DFT results

r2SCAN gives Al₂AcLa₂N₃ [I4/mmm] a magnetic moment per atom of 0.00 μB per atom. r2SCAN+rVV10 gives Sn₃Mg₅P₆Te₂ [I-43m] a G-modulus of 24 GPa and a Young's modulus of 63 GPa. r2SCAN+U predicts that Bi24Cu7MnO48 [C2] (remark: the magnetic order is undecided) has a largest local moment of 3.20 μ_B, a magnetization of 0.04 T and a FM stabilisation energy against the most favourable competing order of 0.0 meV per magnetic atom. HSE06 gives Mg₈Sr₃BaN₈ [P2/m] a calculated fundamental gap including spin–orbit effects of 2.43 eV. r2SCAN+rVV10 gives ZnCd₄Se₅ [R3m] a cell volume per atom of 27.2 Å3/atom. r2SCAN+rVV10 predicts that CrUO6 [C2/m] has a magnetic moment per atom of 0.00 μB per atom. r2SCAN gives the (102) facet of Al₂BeCo₃ [P4/mmm] (non-spin-polarized) a work function Φ of 4.72 eV. r2SCAN predicts that RuHfLa₂O₆ [P2₁/c] has a cell volume per atom of 13.3 Å3/atom. r2SCAN predicts that Sn₂Mn [I4/mcm] has a magnetic moment per atom of 0.00 μB per atom. r2SCAN gives the (221) surface of IrPt4Cu9Ga2 [P4/mmm] (remark: on (221), C next to Ir, H to Cu and Ir) an adsorption energy ΔE_ads of CH₄ dissociated into neighboring fragments, calculated with r2SCAN of -0.35 eV. r2SCAN gives Cr₄UC₄ [I4/m] (remark: the magnetic order is undecided) a largest local moment of 1.46 μ_B, a magnetization of 0.00 T, an abs(P(E_F)) of 0.00 % and a FM stabilisation energy against the most favourable competing order of -17.2 meV per magnetic atom. r2SCAN gives ZrMo2O8 [Pmn21] a magnetic moment per atom of 0.00 μB per atom. r2SCAN gives KAgPaAsSe2 [Cmcm] an E_form of -1.15 eV/atom. r2SCAN gives Zr2SbO3 [P4/nmm] a G-modulus of 80 GPa and a Young's modulus of 207 GPa. r2SCAN gives Zr₃La₂K₂O₁₀ [P2₁/c] a magnetic moment per atom of 0.00 μB per atom. r2SCAN+rVV10 gives BiRb₃O [Cm] a B_0 of 14 GPa.